1. AgGa(SO<sub>4</sub>)<sub>2</sub> in C2/m, No. 12: r²SCANh magnetic moment 0.00 μB/atom
2. La<sub>2</sub>AgIn<sub>8</sub> in P4/mmm, No. 123: revTPSS magnetic moment 0.00 μB/atom
3. Be<sub>8</sub>Cd<sub>8</sub>Ge<sub>16</sub>BiP<sub>31</sub> in P1, No. 1: r²SCANh magnetic moment 0.00 μB/atom
4. CsAgSn<sub>3</sub> in I4mm, No. 107: r²SCAN+rVV10 magnetic moment 0.00 μB/atom
5. RbKTeO<sub>3</sub> in P-3, No. 147: r²SCAN magnetic moment 0.00 μB/atom
6. La<sub>8</sub>Bi<sub>3</sub>Sb<sub>3</sub> in C2, No. 5: r²SCAN magnetic moment 0.30 μB/atom
7. Cs<sub>2</sub>Se<sub>3</sub> in Cmc2<sub>1</sub>, No. 36: r²SCAN+rVV10 magnetic moment 0.00 μB/atom
8. HfNiAl in P-62m, No. 189: r²SCAN magnetic moment 0.00 μB/atom
9. BaSrMgSi<sub>2</sub>O<sub>7</sub> in P2<sub>1</sub>, No. 4: r²SCAN magnetic moment 0.00 μB/atom
10. ZrSiS in P4/nmm, No. 129: r²SCAN+rVV10 magnetic moment 0.00 μB/atom
11. MgHg<sub>2</sub>Te<sub>2</sub>S in Cmc2<sub>1</sub>, No. 36: r²SCAN+rVV10 magnetic moment 0.00 μB/atom
12. SrLaCu4 in Pmmm: r²SCAN magnetic moment 0.00 μB/atom